formula & space group & case & functional & remark & top optical phonon [cm-1] \\
\hline
SnGeO2 & P4/nmm & +1% uniaxial strain along [110] & rev-vdW-DF2 & without LO-TO splitting & 518 \\
HfTi2C3 & I4/mmm, no. 139 & - & PBE & without LO-TO splitting & 663 \\
Mg2ZnO3 & P-3m1, no. 164 & +1.5% biaxial strain in the (0001) plane, other dimensions held & PBEsol & without LO-TO splitting & 593 \\
Sn2CGe & P-4m2, no. 115 & - & PET-OMat-S (machine-learned potential) & without LO-TO splitting & 450 \\